Calculated properties

Q: What does r²SCAN+rVV10 give for the reaction O-H* + Si(OEt)4 + H2O → O-Si(OEt)3* + EtOH + H2O (first ligand exchange) on (101) surface of α-cristobalite SiO2 with 4.9 Q³ silanols per nm² (slab area 1.63 nm² per cell)?
A: The lower bound on the transition state's imaginary frequency is 873 cm-1.